First-principles data

At the r²SCAN+rVV10 level, Ba6Nb4O18Sn (space group No. 166) shows a ρ_calc of 6.47 g/cm³, an energy above the convex hull of competing phases of -5 meV atom⁻¹ and a cohesive energy E_c of 6.44 eV atom⁻¹.